First-principles data

## TaMoO4 in I41md
r2SCAN+U results
magnetic moment per atom: 0.00 μB/atom

## CuZr2S4 in Fd-3m
r²SCAN results
magnetic moment per atom: 0.00 μB/atom